Calculated properties

V_O with added N near the a-Al2O3/a-InGaZnO4 interface, d_int = 0.4 Å (in a-Al2O3, from interface #2) | TASK (remark: one site in one model; shallow levels aren't counted; includes a wider rearrangement of the stack; a more oxidized form may be more stable) | stable charge with the Fermi level at the VBM of amorphous InGaZnO4: 5 e